| Formula | Case | Theory | Remark | in-plane lattice parameter a constrained to the monolayer value [Å] | Electrostatic potential step change (top − bottom, in vacuum) [mV] | Switchable 2D polarisation (half the magnitude of the change in vertical dipole per unit area) [pC/m] | max. interlayer shear stress [MPa] |
|---|---|---|---|---|---|---|---|
| bilayer of α-In2Se3-type In2S3 (fourfold side up) on α-In2Se3-type In2S3 (fourfold side down) sliding from AbBcA BaCcB to AbBcA CbAaC stacking | out-of-plane pressure of 1 GPa, stacking labeled bottom to top, anions in uppercase | LDA | not checked against measurements; a layer's own planes slip at some shifts, so it may keep its form only by symmetry | 3.824 | -48.8 | 0.216 | 617 |